Computed values

compound	space group	case	method	remark	result
clean Mo(110) surface	-	full inhibitor layer of phenol (bound by phenol → C6H5O* + ½ H2), 1.54 nm² supercell, coverage of 2.6 molecules/nm²	r2SCAN+rVV10	-	work function Φ 3.68 eV
hexagonal Os	P6₃/mmc	suspended 0.63 nm diameter [21̄1̄0]-oriented nanowire, 6-atom repeat unit	PBEsol on rescaled r2SCAN geometries	this method missed its lab check on elements' work functions	work function 4.88 eV
adsorbed layer of H atoms on Al/Co-terminated CoAl(110)	-	supercell area of 0.91 nm²	rev-vdW-DF2	-	WF at 1.1 per nm² 4.99 eV; mean Bader partial charge summed over each adsorbate, at 1.1 adsorbates per square nanometer -0.42 e; WF at 4.4 per nm² 4.97 eV; mean Bader partial charge summed over each adsorbate, at 4.4 adsorbates per square nanometer -0.42 e; WF at 6.6 per nm² 4.85 eV; mean Bader partial charge summed over each adsorbate, at 6.6 adsorbates per square nanometer -0.41 e
initially bare W(110), after adsorbing 28.3 H per nm²	-	0.85 nm² cell	rev-vdW-DF2//r2SCAN+rVV10	r2SCAN+rVV10 missed its lab check on level shifts	work function Φ 4.56 eV; ΔΦ relative to the unmodified surface -0.44 eV
initially bare RuAl(110), after adsorbing 8.0 Cl per nm²	-	1.00 nm² cell	rev-vdW-DF2//r2SCAN+rVV10	r2SCAN+rVV10 missed its lab check on level shifts; r2SCAN+rVV10's magnetism here may be an artefact	work function Φ 5.01 eV; ΔΦ relative to the unmodified surface 0.09 eV
NO overlayer on ZrSi₂(021) (Si termination, c < a < b)	-	supercell area of 0.92 nm²	rev-vdW-DF2	the surface itself rearranges	WF at 1.1 per nm² 4.81 eV; mean Bader partial charge summed over each adsorbate, at 1.1 adsorbates per square nanometer -2.16 e; WF at 8.7 per nm² 5.84 eV; mean Bader partial charge summed over each adsorbate, at 8.7 adsorbates per square nanometer -2.07 e; WF at 9.8 per nm² 5.64 eV; mean Bader partial charge summed over each adsorbate, at 9.8 adsorbates per square nanometer -1.98 e
an adlayer of atomic H on Al-terminated NiAl(100)	-	1.0 nm² cell	rev-vdW-DF2	-	WF at 23.1 per nm² 5.91 eV; mean Bader partial charge summed over each adsorbate, at 23.1 adsorbates per square nanometer -0.62 e
tetragonal TiAl	P4/mmm	suspended 0.85 nm diameter [100]-oriented nanowire, indices of the four-atom cell, 14 atoms per repeat, as Al7Ti7	PBEsol on rescaled r2SCAN geometries	this method missed its lab check on elements' work functions	work function 3.73 eV
pseudomorphically strained Mo thin film on an adsorbate-free Ti-terminated TiN(111) substrate	-	3 ML	r2SCAN+rVV10	the slab's magnetism may be an artefact	work function Φ 4.35 eV; min. distance, first deposited layer to substrate titanium atoms 2.70 Å; atoms-in-molecules (AIM) charge per atom of the first layer -0.48 e; surface-layer spin moment per atom, magnitude, from Hirshfeld analysis 0.00 μB; top-layer ε_d relative to E_F -0.12 eV
Rh	Fm-3m	free-standing 0.44 nm diameter [110] nanowire, 3 atoms per repeat	DFT-r2SCAN	this method missed its lab check on elements' work functions; the relaxation wasn't fully converged; magnetic here, unlike the bulk, perhaps spuriously	work function 4.28 eV
pseudomorphic Au on clean TiN(100)	-	3 ML	r2SCAN+rVV10	-	work function Φ 5.03 eV; min. distance, first deposited layer to substrate nitrogen atoms 2.37 Å; atoms-in-molecules (AIM) charge per atom of the first layer -0.13 e; surface-layer spin moment per atom, magnitude, from Hirshfeld analysis 0.00 μB; top-layer ε_d relative to E_F -3.50 eV
cubic Co	Fm3̄m	self-supporting film (orientation (110), thickness 0.73 nm), 6 ML thick	DFT-PBEsol	this method missed its lab check on elements' work functions	work function 4.49 eV
adsorbed (CH₃)₃CN layer on Si-terminated h-MoSi₂(101̄1)	-	supercell area of 1.78 nm²	rev-vdW-DF2	-	WF at 0.6 per nm² 4.68 eV; mean Bader partial charge summed over each adsorbate, at 0.6 adsorbates per square nanometer -1.38 e; WF at 1.1 per nm² 4.35 eV; mean Bader partial charge summed over each adsorbate, at 1.1 adsorbates per square nanometer -1.39 e; WF at 1.7 per nm² 4.09 eV; mean Bader partial charge summed over each adsorbate, at 1.7 adsorbates per square nanometer -1.41 e
hexagonal Ru	P6₃/mmc	self-supporting film (orientation (0001), thickness 0.64 nm), 3 layers of atoms, upper face decorated with ordered nitrogen adatoms at an areal density of 7.9 nm⁻²	PBEsol on rescaled r2SCAN geometries	this method missed its lab check on elements' work functions	average work function of the top and bottom surfaces 5.53 eV
surface-bound OH on the Si-terminated (112) plane of tetragonal-phase WSi₂	-	supercell area of 1.24 nm²	rev-vdW-DF2	the surface itself rearranges	WF at 14.5 per nm² 3.60 eV; mean Bader partial charge summed over each adsorbate, at 14.5 adsorbates per square nanometer -0.81 e
one Pd atom on free-standing graphene with a Stone-Wales defect	-	where it lands, in a periodic sheet of 72 atoms	r2SCAN+rVV10	-	adatom-side work function 3.90 eV
Ag grown pseudomorphically on Ir(100)	-	3 ML	r2SCAN+rVV10	-	work function Φ 4.40 eV; min. distance, first deposited layer to substrate iridium atoms 2.89 Å; atoms-in-molecules (AIM) charge per atom of the first layer 0.08 e; surface-layer spin moment per atom, magnitude, from Hirshfeld analysis 0.00 μB; top-layer ε_d relative to E_F -4.51 eV
an adlayer of SiCl on Ni/Si-terminated NiSi(010) (axes b < a < c)	-	1.16 nm² cell	rev-vdW-DF2	the surface itself rearranges	WF at 10.4 per nm² 5.58 eV; mean Bader partial charge summed over each adsorbate, at 10.4 adsorbates per square nanometer 0.13 e
AlF adsorbed on Ir(111)	-	supercell area of 1.03 nm²	rev-vdW-DF2	-	WF at 1.0 per nm² 6.08 eV; mean Bader partial charge summed over each adsorbate, at 1.0 adsorbates per square nanometer 1.28 e; WF at 3.9 per nm² 4.85 eV; mean Bader partial charge summed over each adsorbate, at 3.9 adsorbates per square nanometer 1.30 e; WF at 7.8 per nm² 4.47 eV; mean Bader partial charge summed over each adsorbate, at 7.8 adsorbates per square nanometer 1.29 e
cubic CoSi₂	Fm3̄m	self-supporting film (orientation (110), thickness 0.75 nm), 4 layers of atoms, upper face decorated with ordered fluorine adatoms at an areal density of 5 nm⁻²	DFT-r2SCAN	this method missed its lab check on elements' work functions	average work function of the top and bottom surfaces 5.35 eV
cubic Pt	Fm3̄m	suspended 0.44 nm diameter [100]-oriented nanowire, 4-atom repeat unit	RPBE on rescaled PBEsol geometries	this method missed its lab check on elements' work functions	work function 4.80 eV
an adlayer of NH on N/Ti-terminated TiN(100)	-	1.07 nm² cell	rev-vdW-DF2	lies above a mixture of thinner and denser layers in rev-vdW-DF2	WF at 5.6 per nm² 4.72 eV; mean Bader partial charge summed over each adsorbate, at 5.6 adsorbates per square nanometer -0.74 e
TiSi2	Fddd	free-standing 0.95 nm diameter [010] nanowire, with a the shortest axis and c the longest, 42 atoms per repeat, as Ti14Si28	DFT-r2SCAN	this method missed its lab check on elements' work functions; partly reconstructed from the ideal cut	work function 3.91 eV
pseudomorphic Pt overlayer on TiN(111) with a complete O layer occupying the next N lattice sites	-	1 ML coverage	r2SCAN+rVV10	an idealized termination	work function Φ 5.54 eV; min. distance, first deposited layer to substrate oxygen atoms 2.19 Å; atoms-in-molecules (AIM) charge per atom of the first layer 0.13 e; surface-layer spin moment per atom, magnitude, from Hirshfeld analysis 0.84 μB; top-layer ε_d relative to E_F -1.84 eV
single strontium atom on free-standing graphene with a V2(555-777) defect	-	as-landed position, N_sheet = 70 with PBC	r2SCAN+rVV10	-	adatom-side work function 2.64 eV
S-adsorbed Ni(111) (θ = 6.4 S/nm², initially adsorbate-free surface)	-	0.62 nm² supercell	r2SCAN+rVV10	its electronic state is in doubt; this method missed its lab check on level shifts	work function Φ 5.72 eV; ΔΦ relative to the unmodified surface 0.78 eV
V grown pseudomorphically on Ni(100)	-	2 ML	r2SCAN+rVV10	-	work function Φ 5.25 eV; min. distance, first deposited layer to substrate nickel atoms 2.57 Å; atoms-in-molecules (AIM) charge per atom of the first layer 0.47 e; surface-layer spin moment per atom, magnitude, from Hirshfeld analysis 0.15 μB; top-layer ε_d relative to E_F 0.76 eV
cubic NiSi₂	Fm3̄m	self-supporting film (orientation (111), thickness 0.31 nm), slab of 3 atomic layers cleaved to leave Si 0.78 Å above the underlying Ni plane on each face	RPBE on rescaled r2SCAN geometries	this method missed its lab check on elements' work functions	work function 4.34 eV
Au grown pseudomorphically on Ir(110)	-	3 ML	r2SCAN+rVV10	-	work function Φ 5.15 eV; min. distance, first deposited layer to substrate iridium atoms 2.83 Å; atoms-in-molecules (AIM) charge per atom of the first layer -0.06 e; surface-layer spin moment per atom, magnitude, from Hirshfeld analysis 0.00 μB; top-layer ε_d relative to E_F -3.47 eV
adsorbed layer of Cl atoms on Hf/N-terminated HfN(100)	-	supercell area of 1.03 nm²	rev-vdW-DF2	the program warned about an electronic state	WF at 8.8 per nm² 5.87 eV; mean Bader partial charge summed over each adsorbate, at 8.8 adsorbates per square nanometer -0.57 e; WF at 9.7 per nm² 6.18 eV; mean Bader partial charge summed over each adsorbate, at 9.7 adsorbates per square nanometer -0.53 e; WF at 10.7 per nm² 5.88 eV; mean Bader partial charge summed over each adsorbate, at 10.7 adsorbates per square nanometer -0.55 e
adsorbed layer of C atoms on Si/Ti-terminated Ti₅Si₃(0001)	-	supercell area of 1.44 nm²	rev-vdW-DF2	the program warned about an electronic state	WF at 0.7 per nm² 4.56 eV; mean Bader partial charge summed over each adsorbate, at 0.7 adsorbates per square nanometer -1.90 e
adsorbed layer of chlorine atoms on the Si termination of HfSi(210) (lattice constants a > c > b)	-	supercell area of 1.07 nm²	rev-vdW-DF2	-	WF at 7.5 per nm² 5.48 eV; mean Bader partial charge summed over each adsorbate, at 7.5 adsorbates per square nanometer -0.61 e